Compound, Space group, Case, Theory, Computed energy band gap [eV]
MoReTe4, P-6m2, at 0.5 gigapascals, HSE, 0.0